{"compound": "Si: silicon with 3 Si added, structure 8a248c", "method": "PBEsol", "energy from the start [eV]": -1.69}